Computed values

HSE06 on r²SCAN geometries run on InGaZnO4 (amorphous), Ga atom (bonded to 4 O; 3.96 Å from the defect) at an O vacancy holding two H (charge +2; as one H on metal and a hydroxyl; the missing O was bonded to 2 Ga and 1 Zn; nearest metals Ga at 2.0 Å, Zn at 2.1 Å, Ga at 2.5 Å, Ga at 3.1 Å and In at 3.4 Å) (remark: such values missed their lab check; a learned potential made the glass; the sign means little, as η is near 1) finished: ⁷¹Ga C_Q = 7.5 MHz